DFT results

compound & system & functional & remark & activation barrier from the adsorbed reactant [eV] \\
\hline
the reaction star-C4* → CCC* + C* on Ir(211) & star-C4: three bare carbon atoms around a fourth & r²SCAN+rVV10//rev-vdW-DF2 & the same calculation in rev-vdW-DF2 missed its lab check; the surface itself rearranges & 0.69 \\